{"compound": "CsMnFeO6", "space_group": "P-31c", "method": "MS0", "remark": "not the ground state; doubtful: it includes the strain energy of another functional's geometry", "energy relative to the P-31m order [meV/atom]": 6.000}
{"compound": "CoNiCl6", "space_group": "R3m", "method": "BEEF-vdW", "remark": "doubtful: it includes the strain energy of another functional's geometry", "energy relative to the P-31m order [meV/atom]": 0.876}